Computed values

* AlN, nearest-neighbor Sc(Al)–Be(Al) pair, charge +1, spin 1, about C1 symmetry, nucleus: Al with 4 N at 1.87 to 1.89 Å, 1.89 Å from the atom with the most spin: HSE06 (remark: the isotropic part lacks core polarization) ²⁷Al principal hyperfine constant A_ii (smallest in magnitude) -12.6 MHz, aluminum-27 A-tensor principal value ranked second by magnitude -14.1 MHz, principal ²⁷Al hyperfine coupling of largest magnitude -14.3 MHz
* α-Al2O3 in R-3c, Mg on Al's site next to Y on Al's site, charge +2, spin 3/2, about C1 symmetry, nucleus: Al with 6 O at 1.83 to 2.00 Å, 1.89 Å from the atom with the most spin: HSE06 (remark: the isotropic part lacks core polarization) ²⁷Al principal hyperfine constant A_ii (smallest in magnitude) -7.94 MHz, aluminum-27 A-tensor principal value ranked second by magnitude -8.84 MHz, principal ²⁷Al hyperfine coupling of largest magnitude -9.21 MHz